{"formula": "Ti6PtIn", "sg": "Pm-3", "xc": "rSCAN", "mean atomic volume [Å³ per atom]": 16.8}
{"formula": "Ga₄PtRu₂", "sg": "No. 139", "xc": "DFT-HSE06", "theoretical band gap Eg [eV]": 0.00}